Simulation summary

the aqueous conversion of [ReO3(C3H3O4)(H2O)2] (distorted octahedral, singlet, ligand bound by 1 carboxyl O, protonated at carboxyl O) to [ReO3(C3H3O4)(H2O)] (octahedral, singlet, ligand bound by 2 carboxyl O, protonated at carboxyl O) (balanced by liquid water; ligand, in any protonation state: malonate) was studied in r2SCAN-D4/SMD//B3LYP-D4 with no outer waters (remark: not checked against measurements), where its change in standard Gibbs free energy at 25 °C equals -0.8 kJ/mol. the aqueous conversion of [Y(NO3)(OH)(H2O)5]⁺ (distorted dodecahedral, singlet, ligand bound by 2 O) to [Y(NO3)(OH)(H2O)4]⁺ (pentagonal bipyramidal, singlet, ligand bound by 2 O) (balanced by liquid water; ligand, in any protonation state: nitrate) was studied in r2SCAN-D4/SMD//B3LYP-D4 with no outer waters (remark: not checked against measurements), where its change in standard Gibbs free energy at 25 °C equals 4.8 kJ/mol. the aqueous conversion of [Zr(C6H12NO3)(OH)(H2O)] (octahedral, singlet, ligand bound by 3 alcohol O and 1 amine N) to [Zr(C6H13NO3)(OH)2] (octahedral, singlet, ligand bound by 2 alcohol O, 1 alcohol OH and 1 amine N, protonated at coordinated alcohol O) (balanced by liquid water; ligand, in any protonation state: triethanolamine) was studied in ωB97M-V/SMD//B3LYP-D4 with 12 explicit outer waters and a learned potential's vibrations (remark: not checked against measurements; unsure by about 10 kJ/mol), where its change in standard Gibbs free energy at 25 °C equals 7.0 kJ/mol. the aqueous conversion of [Pt(C2H6NO)(OH)3(H2O)] (octahedral, singlet, ligand bound by 1 alcohol O and 1 amine N) to [Pt(C2H7NO)(OH)4(H2O)] (octahedral, singlet, ligand bound by 1 amine N, protonated at alcohol O) (balanced by liquid water; ligand, in any protonation state: ethanolamine) was studied in r2SCAN-D4/SMD//B3LYP-D4 with no outer waters (remark: not checked against measurements), where its change in standard Gibbs free energy at 25 °C equals 6.1 kJ/mol. Within LC-ωPBE-D3(BJ)/SMD//B3LYP-D4 with no outer waters, the aqueous conversion of [Ni(NH2OH)(OH)(H2O)4]⁺ (octahedral, triplet, ligand bound by 1 amine N, protonated at O on N) to [Ni(NH2O)(H2O)5]⁺ (octahedral, triplet, ligand bound by 1 amine N) (balanced by liquid water; ligand, in any protonation state: hydroxylamine) (remark: not checked against measurements) is found to have a change in standard Gibbs free energy at 25 °C of 27.7 kJ/mol. the aqueous conversion of [FeI2(H2O)4]⁺ (octahedral, sextet) to [FeI2(H2O)3]⁺ (trigonal bipyramidal, sextet) (balanced by liquid water) was studied in r2SCAN-D4/SMD//B3LYP-D4 with no outer waters (remark: not checked against measurements), where its change in standard Gibbs free energy at 25 °C equals 11.9 kJ/mol. the aqueous conversion of [Hf(C6H6NO6)(OH)(H2O)3] (dodecahedral, singlet, ligand bound by 1 amine N and 3 carboxyl O) to [Hf(C6H6NO6)(OH)(H2O)2] (capped octahedral, singlet, ligand bound by 1 amine N and 3 carboxyl O) (balanced by liquid water; ligand, in any protonation state: nitrilotriacetate) was studied in LC-ωPBE-D3(BJ)/SMD//B3LYP-D4 with no outer waters (remark: not checked against measurements), where its change in standard Gibbs free energy at 25 °C equals -9.0 kJ/mol. the aqueous conversion of [B(H3SiO4)2(OH)] (trigonal planar, singlet, ligand bound by 2 O, protonated at O ×6) to [B(H3SiO4)2(OH)(H2O)] (tetrahedral, singlet, ligand bound by 2 O, protonated at O ×6) (balanced by liquid water; ligand, in any protonation state: silicate) was studied in LC-ωPBE-D3(BJ)/SMD//B3LYP-D4 with no outer waters (remark: not checked against measurements), where its change in standard Gibbs free energy at 25 °C equals 25.3 kJ/mol. Within ωB97M-V/SMD//B3LYP-D4 with no outer waters, the aqueous conversion of [Cd(C2H3N3)2(H2O)4]²⁺ (octahedral, singlet, ligand bound by 2 ring N, protonated at ring N ×2) to [Cd(C2H3N3)2(H2O)3]²⁺ (trigonal bipyramidal, singlet, ligand bound by 2 ring N, protonated at ring N ×2) (balanced by liquid water; ligand, in any protonation state: 1,2,4-triazole) (remark: not checked against measurements) is found to have a change in standard Gibbs free energy at 25 °C of 11.9 kJ/mol. the aqueous conversion of [La(NO3)(OH)(H2O)6]⁺ (distorted dodecahedral, singlet, ligand bound by 1 O) to [La(NO3)(OH)(H2O)4]⁺ (pentagonal bipyramidal, singlet, ligand bound by 2 O) (balanced by liquid water; ligand, in any protonation state: nitrate) was studied in PBE0-D3(BJ)/SMD//B3LYP-D4 with no outer waters (remark: not checked against measurements), where its change in standard Gibbs free energy at 25 °C equals -10.4 kJ/mol. the aqueous conversion of [Ce(C10H13N2O8)(H2O)2] (distorted dodecahedral, doublet, ligand bound by 2 amine N and 4 carboxyl O, protonated at carboxyl O) to [Ce(C10H13N2O8)(H2O)] (pentagonal bipyramidal, doublet, ligand bound by 2 amine N and 4 carboxyl O, protonated at carboxyl O) (balanced by liquid water; ligand, in any protonation state: ethylenediaminetetraacetate) was studied in r2SCAN-D4/SMD//B3LYP-D4 with no outer waters (remark: not checked against measurements; Ce's f orbital was held fixed, which can move it by several kJ/mol), where its change in standard Gibbs free energy at 25 °C equals 4.1 kJ/mol. the aqueous conversion of [Co(C7H6N2)(OH)(H2O)3]⁺ (trigonal bipyramidal, quartet, ligand bound by 1 ring N, protonated at ring N) to [Co(C7H5N2)(H2O)5]⁺ (octahedral, quartet, ligand bound by 1 ring N) (balanced by liquid water; ligand, in any protonation state: benzimidazole) was studied in r2SCAN-D4/SMD//B3LYP-D4 with no outer waters (remark: not checked against measurements), where its change in standard Gibbs free energy at 25 °C equals 9.4 kJ/mol. Within r2SCAN-D4/SMD//B3LYP-D4 with no outer waters, the aqueous conversion of [Sn(C2H3O2)(OH)(H2O)] (distorted trigonal pyramidal, singlet, ligand bound by 1 carboxyl O) to [Sn(C2H3O2)(OH)] (trigonal pyramidal, singlet, ligand bound by 2 carboxyl O) (balanced by liquid water; ligand, in any protonation state: acetate) (remark: not checked against measurements) is found to have a change in standard Gibbs free energy at 25 °C of 4.6 kJ/mol. the aqueous conversion of [Ti(H3SiO4)2(OH)3(H2O)]⁻ (octahedral, singlet, ligand bound by 2 O, protonated at O ×6) to [TiO(H3SiO4)2(OH)]⁻ (tetrahedral, singlet, ligand bound by 2 O, protonated at O ×6) (balanced by liquid water; ligand, in any protonation state: silicate) was studied in r2SCAN-D4/SMD//B3LYP-D4 with no outer waters (remark: not checked against measurements), where its change in standard Gibbs free energy at 25 °C equals -14.4 kJ/mol. the aqueous conversion of [Ni(C3H4N2)2(OH)(H2O)3]⁺ (octahedral, triplet, ligand bound by 2 ring N, protonated at ring N ×2) to [Ni(C3H4N2)2(OH)(H2O)]⁺ (square planar, singlet, ligand bound by 2 ring N, protonated at ring N ×2) (balanced by liquid water; ligand, in any protonation state: imidazole) was studied in LC-ωPBE-D3(BJ)/SMD//B3LYP-D4 with no outer waters (remark: not checked against measurements), where its change in standard Gibbs free energy at 25 °C equals 15.9 kJ/mol. the aqueous conversion of [Hg(CH2N5)(OH)(H2O)2] (seesaw, singlet, ligand bound by 1 ring N) to [Hg(CH2N5)(OH)(H2O)] (T-shaped, singlet, ligand bound by 1 ring N) (balanced by liquid water; ligand, in any protonation state: 5-aminotetrazolate) was studied in ωB97M-V/SMD//B3LYP-D4 with 12 explicit outer waters and a learned potential's vibrations (remark: not checked against measurements; unsure by about 10 kJ/mol), where its change in standard Gibbs free energy at 25 °C equals 0.0 kJ/mol.